Computed values

Ti2CaSr2O7 (space group I4mm), +0.75% [001] uniaxial strain / rigid-ion Morse (force field) / energy difference ΔE with respect to the unstrained lattice: 0.340 meV/atom / uniaxial normal stress (compression negative): 1.143 GPa